Simulation summary

- zinc blende GeSi (#216), Mg incorporated on the Ge sublattice: r²SCAN with HSE06 band edges (1-/2-) CTL above the VBM 0.76 eV, (1-/2-) CTL below the CBM 0.33 eV
- clean (100) surface of TiN, reaction [C4H9S]* + W(CO)6 → [C4H9S]W(CO)5* + CO at a full inhibitor layer of butanethiol (bound by BuSH → C4H9S* + ½ H2; 5.6 per nm²), less one molecule per cell,, at a gas pressure of 10 Pa, in a 1.78 nm² simulation cell: transition-state theory on optB88-vdW//r²SCAN+rVV10 (remark: not checked against measurements; a higher saddle may lie on the way; an unconfirmed saddle; other bonds change too; the reference layer relaxed to a lower form; with estimated vibrations) log10 of the rate constant of the reverse reaction in s⁻¹ at 250 °C 5.3
- amorphous indium gallium zinc oxide with an atomic ratio of In:Ga:Zn = 2:1:3, O atom (bonded to 3 In and 1 Zn; 2.80 Å from the defect) at an O vacancy holding one H (charge +1; as H on metal; the missing O was bonded to 2 In and 1 Zn; nearest metals Zn at 1.8 Å, In at 2.0 Å, In at 2.3 Å, In at 3.3 Å and Zn at 3.5 Å): r2SCAN (remark: such values missed their lab check; a learned potential made the glass) ¹⁷O QCC (C_Q) 1.82 MHz, asymmetry ηQ of the quadrupole coupling tensor 0.52
- interstitial Au in amorphous Ti37Al27C36, relaxed from the largest voids, site-averaged: RPBE on r²SCAN geometries (remark: not checked against measurements; a learned potential made the glass) heat of solution relative to bulk Au -0.34 eV